Calculated properties

Q: What does vdW-DF-cx give for ordered Ba0.5Ca0.5SnO3 [P4mm, no. 99] (lattice parameters set to BaCaTi2O6 values) (remark: doubtful)?
A: The calculated band gap is 2.38 eV.

Task: estimate the DFT (PBEsol) result for K4BiAsCl12 [R-3m, no. 166].
Answer: density 2.874 g/cm³, mean distance to the nearest neighbour 2.657 Å, lattice constant a 7.162 Å, lattice constant c 33.78 Å and mean distance from the As site to its 6 nearest neighbours 2.300 Å